Computed values

PET-OMat-S (machine-learned potential) predicts that orthorhombic Ir6NiRu (No. 65) has an Ir3Ni–Ir3Ru mixing energy (I4/mmm endmembers as reference) of 11.52 meV per atom.